crystal, space group, system, functional, result
Ru3YB2, P6/mmm, spin-orbit: if heavy, r2SCAN meta-GGA, "r2SCAN logarithmically averaged phonon energy ħω_log, with the spin-orbit coupling correction if any 15.1 meV; defect-free London length λ_L calculated with r2SCAN, including the spin-orbit correction if any 56 nm; r2SCAN superconducting coherence length in the clean limit, including any spin-orbit correction 96 nm; spread of the SC gap Δ(k) over the FS (r2SCAN, incl. any SOC correction) 114 %; λ⟨ω²⟩ (r2SCAN, with any SOC correction) 400 meV²"
Si3O6Se, Cm, -, r2SCAN+rVV10, volume per atom 20 Å3/atom